[LDA on r2SCAN geometries] boron nitride [F-43m], slip by 1/6[11-2] on the (111) plane, glide set, free-electron concentration of 10×10²⁰ cm⁻³ (remark: not checked against measurements): unstable SFE with out-of-plane relaxation only = 3652 mJ/m², generalized stacking fault energy (GSFE) at the end of the slip path, relaxed only normal to the fault plane = 253 mJ/m²